Simulation summary

crystal; symmetry; theory; result
cesium cobalt chromium fluoride (CsCoCrF6); No. 12; r2SCAN+U; net magnetic moment μ 0.00 μB per atom
Sc2S3O9; No. 176; G₀W₀@r2SCAN, before the exciton; one-shot GW bandgap before subtracting the exciton binding energy 6.77 eV
K2SiN2; Ibam; HSE; net magnetic moment μ 0.00 μB per atom
cesium sodium hafnium telluride (CsNaHfTe3); No. 15; HSE; calculated electronic band gap 1.67 eV